B1 MgO, point defect B$_{\mathrm{O}}$, charge-neutral, N↑ − N↓ = 3; DFT-PBEsol; on-site force constant of B (in any direction) 13.3 eV/Å²
protolytic elimination of HCl from Ti(CH$_{3}$O)$_{3}$Cl + CH$_{3}$OH to form Ti(CH$_{3}$O)$_{4}$ in the gas phase; transition-state theory with Eckart tunneling on ωB97M-V//ωB97X-D3(BJ) (remark: this method missed its lab check on rates); log10 of the rate constant in cm³ molecule⁻¹ s⁻¹ (100 °C, high-pressure limit) -16.0; log10 of the rate constant in cm³ molecule⁻¹ s⁻¹ (200 °C, high-pressure limit) -15.6; log10 of the rate constant in cm³ molecule⁻¹ s⁻¹ (300 °C, high-pressure limit) -15.3; log10 of the rate constant in cm³ molecule⁻¹ s⁻¹ (400 °C, high-pressure limit) -15.1
amorphous Si$_{3}$N$_{4}$ slab bearing 4.3 NH$_{2}$ and 4.3 NH per square nanometer of surface, etch step (*N)SiF3 + HF(g) → *NH + SiF4(g) (HF breaking the last Si-N back bond, with a neighbouring group of the surface as the proton's relay; once the site has reacted with 2 HF), four-coordinate Si site, Si-F = 1.57/1.58/1.59 Å and Si-N = 1.68 Å in the initial state, 1.68 Å bond dissociates, 1.16 nm² periodic cell; transition-state theory on RPBE//r²SCAN+rVV10 (remark: r2SCAN+rVV10 missed its lab check on barriers; a higher saddle may lie on the way; its edge-sharing tetrahedra may be unusually reactive; one patch of a glass that a learned potential made; one site of one small amorphous model; the reference surface relaxed to a lower form; the surface is metastable, as it has a lower form); log10 of the rate of crossing the barrier in s⁻¹ (from the gas at 1 Torr, per free site, 250 °C) 0.0; log10 of the rate of crossing the barrier in s⁻¹ (from the gas at 1 Torr, per free site, 600 °C) 0.7; log10 of the rate constant of crossing the barrier in s⁻¹ (from the adsorbed state, 25 °C) 1.5; log10 of the rate constant of crossing the barrier in s⁻¹ (from the adsorbed state, 250 °C) 5.9; log10 of the rate constant of crossing the barrier in s⁻¹ (from the adsorbed state, 600 °C) 8.2
amorphous mixed oxide of indium, gallium and zinc in the atomic proportions 4:1:1, O atom (bonded to 4 In; to 2 In and 1 Ga without the defect; 1.73 Å from the defect) at an O vacancy (charge +2; the missing O was bonded to 4 In; nearest metals In at 2.0 Å, In at 2.3 Å, In at 2.5 Å, In at 2.6 Å and In at 3.1 Å); HSE06 on r²SCAN geometries (remark: such values missed their lab check; a learned potential made the glass; includes a lasting rearrangement of the glass); quadrupole coupling C_Q of ¹⁷O 3.93 MHz
O_i near the m-HfO$_{2}$(001)/a-SiO$_{2}$ interface, 2.3 Å into the monoclinic HfO2 from interface 2, bonded to 3 Hf at charge 0, bonded to 3 Hf at charge -2, Fermi level at the VBM of monoclinic HfO2, against O2 molecules; DFT-HSE06 (remark: one site in one model; the defect moves or rebonds away from this site; its depth differs with its charge; not checked against measurements); formation energy (charge -2) 5.35 eV
β-PbF$_{2}$ (111) facet, reaction Pb(OCH3)* + F* + Si(CH3)3(OCH3)(g) → Pb(OCH3)2* + SiF(CH3)3(g) at a top Pb atom (originally bonded to 7 F), 1.35 nm² supercell; RPBE//r²SCAN+rVV10 (remark: not checked against measurements; may include a rearrangement of the surface); reaction energy of the ligand's uptake 0.19 eV
rhombohedral YOF (R-3m), Se on O's site; G₀W₀@r²SCAN + r²SCAN relaxation energies (remark: an unsure finite-size correction; the host's gap may be too narrow; not converged with the cell's size; not checked against measurements); transition level above valence band (+6/+4) 1.73 eV
reaction Rh(acac)(cod)* → Rh(cod)* + acac* on Rh(211) precovered with 4.5 Si per nm², 1.78 nm² cell, acac: acetylacetonate, cod: 1,5-cyclooctadiene; optB88-vdW//rev-vdW-DF2 (remark: the same calculation in rev-vdW-DF2 missed its lab check on clean surfaces' barriers; the clean surface was searched harder than the layer; only an estimate, as no saddle converged; it binds differently on the clean surface); energy of the transition state less that on the clean surface, both relative to the gas 0.41 eV
reconstructed variant of F-bearing amorphous Al$_{2}$O$_{3}$, one impact of a neutral 50 eV Ar atom, 0° off-normal, 0 K slab, initial line of flight 0.41 Å from Al (z = 1.6 Å) and 1.94 Å from O (z = 0.8 Å), depth z positive into the slab from the outermost host atom; r²SCAN molecular dynamics (remark: one trajectory, not a mean; a learned potential made the glass); kinetic energy of the projectile (at 0.8 fs) 50.05 eV; kinetic energy of the projectile (at 5 fs) 49.99 eV; kinetic energy of the projectile (at 9.2 fs) 49.30 eV; kinetic energy of the projectile (at 13.4 fs) 45.55 eV; kinetic energy of the projectile (at 18.7 fs) 20.56 eV; kinetic energy of the projectile (at 19.6 fs) 14.25 eV
W/o-ZrO$_{2}$/W stack in short circuit ((001)-oriented Pca2_1 film, (110)-oriented metal), 8 cation planes thick, bcc W strained to fit the film, abrupt single-domain model, polarization counted from cubic fluorite, with 1/2 O removed for each outermost cation at its top interface, polarized toward the top interface; RPBE on r²SCAN+rVV10 geometries (remark: not checked against measurements); shift of the top interface's electron barrier from the stoichiometric interface's -0.54 eV
the reaction Al(N(CH3)2)Cl* → Al(N(CH3)2)* + Cl* on Al/Ru-terminated RuAl(110); RPBE//rev-vdW-DF2; activation barrier from the adsorbed reactant 0.54 eV
ordered Hf$_{0.5}$Zr$_{0.5}$O$_{2}$ (No. 7), point defect Ta$_{\mathrm{Hf}}$, polar orthorhombic phase, Hf and Zr in alternate (001) planes, charge -2, spin 1/2, about C1 symmetry, nucleus: Zr with 7 O at 2.04 to 2.25 Å, 3.4 Å from the atom with the most spin; r²SCAN on HSE06 geometries (remark: this charge is never the stable one); net spin on the atom (in its Voronoi cell) 0.017 electrons